crystal  space group  system  theory  electronic DOS in a window of about ±0.2 eV centered on the Fermi energy [states/eV per atom]
Hf<sub>2</sub>NbS<sub>3</sub>Te<sub>3</sub>  No. 156  -1% equibiaxial strain in (0001)  DFT (LDA)  0.502